Calculated properties

RPBE//rev-vdW-DF2 gives C2H5 on the (110) surface of molybdenum precovered with 1.7 C6H6 species per nm² (cell cross-section 1.75 nm^2) (remark: the same calculation in rev-vdW-DF2 missed its lab check on clean surfaces; the clean surface's cell may differ in width) a change in adsorption energy from the clean surface (positive if weaker) of 0.36 eV.
rev-vdW-DF2 gives SiCl2SiCl3 adsorbed on Si-terminated tetragonal WSi2(112) precovered with 4.8 N per nm² (1.24 nm² cell) (remark: this method missed its lab check on clean surfaces; the surface itself rearranges; the layer rearranges into a lower form than its reference; an adsorbed state may be short-lived) a change in adsorption energy from the clean surface (positive if weaker) of 0.18 eV.
r2SCAN+rVV10//rev-vdW-DF2 gives atomic I adsorbed on Si-terminated TaSi2(10-12) precovered with 11.8 Si per nm² (1.53 nm² cell) (remark: the same calculation in rev-vdW-DF2 missed its lab check on clean surfaces; the surface itself rearranges) a change in adsorption energy from the clean surface (positive if weaker) of 0.10 eV.
rev-vdW-DF2 predicts that NO* on dmpd-precovered Ru(0001) (1.3 dmpd/nm²) (1.59 nm² cell, dmpd: 2,4-dimethylpentadienyl) (remark: this method missed its lab check on clean surfaces; the clean surface's cell may differ in width) has a change in adsorption energy from the clean surface (positive if weaker) of -0.17 eV.
r2SCAN+rVV10//rev-vdW-DF2 gives H2O on the (111) surface of iridium precovered with 2.9 CH2CHCH2 species per nm² (cell cross-section 1.03 nm^2) (remark: the same calculation in rev-vdW-DF2 missed its lab check on clean surfaces; it binds differently on the clean surface) a change in adsorption energy from the clean surface (positive if weaker) of 0.23 eV.
rev-vdW-DF2 gives SiH3N(CH3)2 on the Si-terminated (110) surface of Mo3Si precovered with 7.4 Br/nm² (cell cross-section 1.35 nm^2) (remark: this method missed its lab check on clean surfaces; it binds differently on the clean surface) a change in adsorption energy from the clean surface (positive if weaker) of 1.84 eV.
optB88-vdW//rev-vdW-DF2 gives OOH on O/Rh(111) at an O precoverage of 11.9 atoms/nm² (cell cross-section 1.01 nm^2) (remark: the same calculation in rev-vdW-DF2 missed its lab check on clean surfaces; the layer rearranges into a higher form than its reference, and a lower one may exist; an adsorbed state may be short-lived; a bond is so stretched that an adsorbate may be little more than its pieces; includes a transfer of charge that depends on the cell, and is probably overstated) a change in adsorption energy from the clean surface (positive if weaker) of 0.84 eV.
RPBE//rev-vdW-DF2 gives SiH2Cl on the Si-terminated (112) surface of tetragonal MoSi2 bearing 2.4 (CH3)3CN species per nm² (cell cross-section 1.65 nm^2) (remark: the same calculation in rev-vdW-DF2 missed its lab check on clean surfaces; an adsorbed state may be short-lived; the clean surface's cell may differ in width) a change in adsorption energy from the clean surface (positive if weaker) of 0.80 eV.
r2SCAN+rVV10//rev-vdW-DF2 predicts that AlCl3 adsorbed on Al-terminated θ-CuAl2(001) precovered with 2.2 Me-amd per nm² (1.83 nm² cell, Me-amd: N,N'-dimethylacetamidinate) (remark: the same calculation in rev-vdW-DF2 missed its lab check on clean surfaces; the layer has a lower arrangement that the search missed; the clean surface's cell may differ in width) has a change in adsorption energy from the clean surface (positive if weaker) of -0.48 eV.
optB88-vdW//rev-vdW-DF2 predicts that Sc(acac)3 adsorbed on Al/Sc-terminated Al3Sc(111) precovered with 4.9 CH3 per nm² (2.03 nm² cell, acac: acetylacetonate) (remark: the same calculation in rev-vdW-DF2 missed its lab check on clean surfaces; it binds differently on the clean surface) has a change in adsorption energy from the clean surface (positive if weaker) of 1.33 eV.
RPBE//rev-vdW-DF2 predicts that Co(Me-amd)2 adsorbed on Co/Si-terminated CoSi(100) precovered with 14.1 Si per nm² (1.56 nm² cell, Me-amd: N,N'-dimethylacetamidinate) (remark: the same calculation in rev-vdW-DF2 missed its lab check on clean surfaces; the surface itself rearranges; the clean surface was searched harder than the layer) has a change in adsorption energy from the clean surface (positive if weaker) of 0.25 eV.
optB88-vdW//rev-vdW-DF2 predicts that CO2 adsorbate on delta-Ni2Si(100) indexed with b < a < c, Ni termination, precovered with CO at 5.7 nm⁻² (cell cross-section 1.05 nm^2) (remark: the same calculation in rev-vdW-DF2 missed its lab check on clean surfaces; it binds differently on the clean surface) has a change in adsorption energy from the clean surface (positive if weaker) of 0.03 eV.
r2SCAN+rVV10//rev-vdW-DF2 predicts that atomic Co adsorbed on Al/Co-terminated CoAl(110) precovered with 2.2 I per nm² (cell cross-section 0.91 nm^2) (remark: the same calculation in rev-vdW-DF2 missed its lab check on clean surfaces; the energy of spin polarization is rev-vdW-DF2's; the program warned about an electronic state; the slab's lower magnetic state isn't used) has a change in adsorption energy from the clean surface (positive if weaker) of 0.04 eV.
rev-vdW-DF2 gives Ni(EtCp) adsorbed on Ni/Si-terminated NiSi(111) precovered with 1.3 (EtCp) per nm² (cell cross-section 1.54 nm^2) (remark: this method missed its lab check on clean surfaces; the clean surface's cell may differ in width) a change in adsorption energy from the clean surface (positive if weaker) of 0.34 eV.
rev-vdW-DF2 predicts that SiH3 adsorbed on Si-terminated CoSi2(111) precovered with 2.7 (Cp) per nm² (cell cross-section 1.49 nm^2) (remark: this method missed its lab check on clean surfaces; the search may have missed a lower arrangement of the layer; the clean surface's cell may differ in width) has a change in adsorption energy from the clean surface (positive if weaker) of 0.32 eV.
optB88-vdW//rev-vdW-DF2 predicts that Al(CH3)2Cl adsorbed on the Al-terminated Al3Ti(110) surface precovered with 17.1 Al atoms/nm² (cell cross-section 1.4 nm^2) (remark: the same calculation in rev-vdW-DF2 missed its lab check on clean surfaces; an adsorbate has partly split; an adsorbed state may be short-lived) has a change in adsorption energy from the clean surface (positive if weaker) of -0.01 eV.
rev-vdW-DF2 predicts that Ru/Si-terminated CsCl-type RuSi(110) precovered with 14.4 Si per nm², with SiH3SiHSiH3 adsorbed (cell cross-section 0.97 nm^2) (remark: this method missed its lab check on clean surfaces; the surface itself rearranges; a bond is so stretched that an adsorbate may be little more than its pieces; an adsorbed state may be short-lived; the clean surface was searched harder than the layer) has a change in adsorption energy from the clean surface (positive if weaker) of 2.47 eV.
RPBE//rev-vdW-DF2 gives SiH4 on the Si-terminated (10-12) surface of NbSi2 precovered with 6.5 Br/nm² (cell cross-section 1.53 nm^2) (remark: the same calculation in rev-vdW-DF2 missed its lab check on clean surfaces; the surface itself rearranges; an adsorbed state may be short-lived; it binds differently on the clean surface) a change in adsorption energy from the clean surface (positive if weaker) of 0.35 eV.
r2SCAN+rVV10//rev-vdW-DF2 predicts that Al(C2H5)3 adsorbed on Al-terminated γ-TiAl(110) precovered with 2.9 CH3CH(CH3)O per nm² (cell cross-section 1.37 nm^2) (remark: the same calculation in rev-vdW-DF2 missed its lab check on clean surfaces; it may split as it lands; an adsorbed state may be short-lived; the slab's lower magnetic state isn't used; it binds differently on the clean surface) has a change in adsorption energy from the clean surface (positive if weaker) of 0.19 eV.
rev-vdW-DF2 gives AlH(CH3)2 on dmap-precovered Al/Ni-terminated NiAl(110) (2.4 dmap/nm²) (1.64 nm² cell, dmap: 1-dimethylamino-2-propoxide) (remark: this method missed its lab check on clean surfaces; the layer rearranges into a higher form than its reference, and a lower one may exist; an adsorbed state may be short-lived; the layer has a lower arrangement that the search missed; the clean surface's cell may differ in width; it binds differently on the clean surface) a change in adsorption energy from the clean surface (positive if weaker) of 0.11 eV.
r2SCAN+rVV10//rev-vdW-DF2 predicts that Si2H6 on Si-terminated C54 TiSi2(111) with 5.9 preadsorbed I atoms per nm² (cell cross-section 1.36 nm^2) (remark: the same calculation in rev-vdW-DF2 missed its lab check on clean surfaces; an adsorbed state may be short-lived; the layer has a lower arrangement that the search missed; it binds differently on the clean surface) has a change in adsorption energy from the clean surface (positive if weaker) of 0.28 eV.
rev-vdW-DF2 gives RhCl(CO) adsorbed on Si-terminated MnP-structured RhSi(011) (b < a < c) precovered with 3.8 Cl nm⁻² (cell cross-section 1.58 nm^2) (remark: this method missed its lab check on clean surfaces; an adsorbed state may be short-lived) a change in adsorption energy from the clean surface (positive if weaker) of 0.14 eV.
optB88-vdW//rev-vdW-DF2 predicts that HF on the Al-terminated (100) surface of RuAl precovered with 14.9 F/nm² (cell cross-section 1.07 nm^2) (remark: the same calculation in rev-vdW-DF2 missed its lab check on clean surfaces; the surface itself rearranges; an adsorbed state may be short-lived) has a change in adsorption energy from the clean surface (positive if weaker) of -0.02 eV.
RPBE//rev-vdW-DF2 gives SiH2Cl2 adsorbed on Si-terminated PtSi(011) (axes b < a < c) precovered with 17.7 Pt per nm² (1.58 nm² cell) (remark: the same calculation in rev-vdW-DF2 missed its lab check on clean surfaces; an adsorbed state may be short-lived; it may split as it lands; it binds differently on the clean surface) a change in adsorption energy from the clean surface (positive if weaker) of 0.07 eV.